O₂* dissociation to 2 O* on Ir(111) + 2.5 Me-amd/nm², 1.61 nm² cell, Me-amd: N,N'-dimethylacetamidinate by r2SCAN+rVV10//rev-vdW-DF2 (remark: not checked against measurements; an adsorbed state may be short-lived) => reaction energy for separately adsorbed reactants and products -2.35 eV